Computed values

- NaZnPbSb (F-43m), on the lattice of NaHgPbSb: r²SCAN ⟨dNN⟩ 3.333 angstrom, average distance from the Zn site to its 8 nearest neighbors 3.333 angstrom
- C₃₂H₂₂CuN₈O₄S₄ (P1), at 2 gigapascals: r²SCAN+D3(BJ) (remark: doubtful) orientationally averaged effective hole mass (harmonic average) 2.521 m_0
- tellurium disulfide (P6₃/mmc): HSE06+D3(BJ) calculated smallest direct gap 1.310 eV, relative total energy (P212121 phase taken as zero) 232.3 meV per atom
- SrYLuF₈ (C2/m): GGA-PBEsol electron band mass 0.65 m_0
- BeCdSnGeP₄ (I-4): HSE06 average volume per atom 21 Å³ per atom
- Ga₂Si₂O₇ (C2/m): r²SCAN average volume per atom 10 Å³ per atom
- Ti₆IrBi (Pm-3): PET-OMat-S (machine-learned potential) vL (polycrystal) 4.840 km/s, speed of sound (shear waves, polycrystal) 2.363 km/s, Debye temperature from elastic wave velocities 306.7 K
- SnGe12Si (R3m), at 6 GPa: r²SCAN average volume per atom 22 Å³ per atom
- Ba4Mg3Zn (P4/mmm), -1.2% biaxial strain in the (001) plane: r²SCAN+SOC electronic DOS in a window of about ±0.2 eV centered on the Fermi energy 0.811 states/eV per atom, E_strained − E_unstrained 0.758 meV per atom, half-trace of the in-plane stress tensor (compression negative) -0.283 GPa
- Pt₇Pd (Fm-3m): GGA-PBEsol Poisson's ratio from the Hill-averaged bulk and shear moduli 0.383, vL (polycrystal) 4.284 km/s, speed of sound (shear waves, polycrystal) 1.867 km/s, Debye temperature from elastic wave velocities 254.8 K
- GeSn₃S₆Te₂ (P3m1), under +2.25% shear between [11-20] and [1-100]: r²SCAN+D3(BJ) ⟨dNN⟩ 2.592 angstrom, shortest Ge–X distance (X in the first shell) 2.462 angstrom, distance from Ge to its farthest first-shell neighbor 2.540 angstrom
- TaAlCo3Cu (R3m): PBEsol+DMFT calculated VBM–CBM gap 0.0 eV
- cubic lanthanum dihydride: r²SCAN-L electronic DOS in a window of about ±0.2 eV centered on the Fermi energy 0.321 states/eV per atom, mean magnitude of the group velocity on the Fermi surface 5.028 10⁵ m/s
- MgCd₂Zn₃S₆ (P3m1), under biaxial strain of +2% in the (11-20) plane: SCAN0 calculated smallest direct gap 3.263 eV
- titanium disulfide (P6₃/mmc): HSE06+D3(BJ) (remark: doubtful: it includes the strain energy of another functional's geometry) relative total energy (C2/m phase taken as zero) -90.94 meV per atom
- Mo₂Ru₃ (P3m1), under uniaxial strain of -0.75% in the [0001] direction: GGA-PBEsol electronic DOS in a window of about ±0.2 eV centered on the Fermi energy 0.902 states/eV per atom, E_strained − E_unstrained 1.289 meV per atom, uniaxial stress (+ tensile, − compressive) -3.606 GPa